- clean Si(111)-2x2, adatom model, reaction Ge2H6(g) → GeH3* + GeH3* (dissociative adsorption; GeH3 goes to the Si rest atom and GeH3 to the Si adatom) at an adatom and the nearest rest atom (bare Si and bare Si), 1.54 nm² cell: RPBE//r²SCAN+rVV10 (remark: not checked against measurements) adsorption energy before reaction (negative if bound) 0.22 eV, reaction energy (from the separated reactants to the product) -1.48 eV
- hydroxylated wurtzite ZnO(0001), with 5.6 bridging OH per nm², reaction OH* + aniline → NHPh* + H2O (surface group's replacement), 1.08 nm² cell: RPBE//r²SCAN+rVV10 (remark: not checked against measurements; a more strongly bound state lies off this path; the polar slab has an unscreened field) adsorption energy before reaction (negative if bound) -0.51 eV
- clean Si(001)-2×1, reaction SiH2Cl2(g) → SiHCl2* + H* (dissociative adsorption) at the two atoms of one dimer (bare Ge and bare Ge), 2.36 nm² cell: HSE06-D3(BJ)//r²SCAN+rVV10 (remark: not checked against measurements) adsorption energy before reaction (negative if bound) -0.58 eV, reaction energy (from the separated reactants to the product) -1.87 eV
- α-cristobalite SiO2(101) with 4.9 single silanols per nm², etch step (*O)3Si(OH) + HF(g) → (*O)3SiF + H2O(g) (HF replacing OH), 1.63 nm² cell: ωB97M-V//r²SCAN+rVV10 (remark: not checked against measurements) adsorption energy before reaction (negative if bound) -0.60 eV, reaction energy (from the separated reactants to the separated products) -0.22 eV, reaction energy (from the separated reactants to the separated products, at the best site found) -0.31 eV, reaction energy (from the separated reactants to the adsorbed products, before desorption) -0.58 eV, desorption energy of the gaseous product 0.36 eV
- otherwise H-saturated Ge(001)(2×1), reaction Ge2H6(g) → Ge2H5* + H* (dissociative adsorption) at the two atoms of one dimer (bare Ge and bare Ge), 2.56 nm² cell: r²SCAN+rVV10 (remark: not checked against measurements) adsorption energy before reaction (negative if bound) -0.54 eV, reaction energy (from the separated reactants to the product) -2.02 eV
- adsorbate-free m-ZrO2(-111), ligand transfer O* + SO2Cl2 → O-SO2Cl* + Cl*, which hands Cl to a top Zr atom (originally bonded to 6 O), 1.33 nm² cell: r²SCAN+rVV10 (remark: not checked against measurements) adsorption energy before reaction (negative if bound) -0.95 eV, reaction energy (from the separated reactants to the product) -3.46 eV
- AlN(10-10) fully covered by NH2 on the top Al sites and H on the top N sites, one per site, reaction N-H* + HfCl4 → N-HfCl3* + HCl (first ligand exchange), 0.93 nm² cell: HSE06-D3(BJ)//r²SCAN+rVV10 (remark: not checked against measurements) adsorption energy before reaction (negative if bound) -2.46 eV, reaction energy (from the separated reactants to the separated products, at the best site found) -0.83 eV
- H-covered 4H-SiC(0001), reaction SiH3(g) + H* → SiH4(g) (abstraction by a radical) at a surface Si atom, 0.98 nm² cell: RPBE//r²SCAN+rVV10 (remark: not checked against measurements) adsorption energy before reaction (negative if bound) 0.06 eV, reaction energy (from the separated reactants to the separated products) -0.17 eV, reaction energy (from the separated reactants to the adsorbed products, before desorption) -0.12 eV, desorption energy of the gaseous product -0.05 eV
- β-Si3N4(0001) terminated with 6.0 NH2 and 6.0 NH groups per nm², reaction N-H* + MoF6 → N-MoF5* + HF (first ligand exchange), 1.50 nm² cell: HSE06-D3(BJ)//r²SCAN+rVV10 with a ωB97M-V cluster correction (remark: not checked against measurements) adsorption energy before reaction (negative if bound) -1.07 eV
- monoclinic HfO2(-111) with hydroxyl coverages of 2.3 OH/nm² (terminal) and 2.3 OH/nm² (bridging), reaction (O)2Hf(NEtMe)2* + H2O → (O)2Hf(NEtMe)(OH)* + HNEtMe (co-reactant's ligand exchange; following O-H* + Hf(NEtMe)4 → O-Hf(NEtMe)3* + HNEtMe and then O-H* + O-Hf(NEtMe)3* → (O)2Hf(NEtMe)2* + HNEtMe; the grafted Hf is bonded to three O of the surface), 1.31 nm² cell: ωB97M-V//r²SCAN+rVV10 (remark: not checked against measurements) adsorption energy before reaction (negative if bound) -1.32 eV, reaction energy (from the separated reactants to the separated products) 0.23 eV, reaction energy (from the separated reactants to the separated products, at the best site found) -0.62 eV, reaction energy (from the separated reactants to the adsorbed products, before desorption) -1.24 eV, desorption energy of the gaseous product 1.46 eV
- InAs(110) surface, no adsorbates or surface termination groups, reaction Hf(NMe2)4 → Hf(NMe2)3* + NMe2* (dissociative adsorption), 1.57 nm² cell: rev-vdW-DF2//r²SCAN+rVV10 (remark: not checked against measurements) adsorption energy before reaction (negative if bound) -1.39 eV, reaction energy (from the separated reactants to the product, at the best site found) -0.65 eV
- adsorbate-free Au(111), reaction MoCl5 → MoCl4* + Cl* (dissociative adsorption), 1.16 nm² cell: rev-vdW-DF2//r²SCAN+rVV10 (remark: not checked against measurements) adsorption energy before reaction (negative if bound) -1.08 eV, reaction energy (from the separated reactants to the product) -0.77 eV, reaction energy (from the separated reactants to the product, at the best site found) -0.82 eV
- hydroxylated cubic bixbyite Y2O3(111) with 3.1 bridging OH groups per nm², reaction O-H* + MoO2Cl2 → O-MoO2Cl* + HCl (first ligand exchange), 1.94 nm² cell: RPBE//r²SCAN+rVV10 (remark: not checked against measurements) adsorption energy before reaction (negative if bound) -1.33 eV, reaction energy (from the separated reactants to the separated products) -0.40 eV, reaction energy (from the separated reactants to the separated products, at the best site found) -0.68 eV, reaction energy (from the separated reactants to the adsorbed products, before desorption) -0.47 eV, desorption energy of the gaseous product 0.08 eV
- hydroxylated β-Ga2O3(010), with 5.8 terminal OH and 5.8 bridging OH per nm², reaction O-H* + InCl3 → O-InCl2* + HCl (first ligand exchange), 1.37 nm² cell: rev-vdW-DF2//r²SCAN+rVV10 (remark: not checked against measurements) adsorption energy before reaction (negative if bound) -1.84 eV, reaction energy (from the separated reactants to the separated products) 0.22 eV, reaction energy (from the separated reactants to the separated products, at the best site found) -1.20 eV
- H/GaN(0001), reaction H2O(g) + H* → OH* + H2(g) (exchange with a surface group; the molecule's H atom bonds to the surface group's H atom, and the rest of the molecule stays on the surface) at a surface Ga atom, H on three top atoms in four, 1.05 nm² cell: RPBE//r²SCAN+rVV10 (remark: not checked against measurements) adsorption energy before reaction (negative if bound) -0.70 eV, reaction energy (from the separated reactants to the separated products) -0.09 eV, reaction energy (from the separated reactants to the adsorbed products, before desorption) -0.06 eV, desorption energy of the gaseous product -0.03 eV
- adsorbate-free anatase TiO2(101), etch step *TiF + HF(g) → *TiF-F + H (on 1 O) (HF splitting its H-F bond; once the site has reacted with 1 HF), 1.16 nm² cell: ωB97M-V//r²SCAN+rVV10 (remark: not checked against measurements) adsorption energy before reaction (negative if bound) -0.75 eV, reaction energy (from the separated reactants to the product) 0.26 eV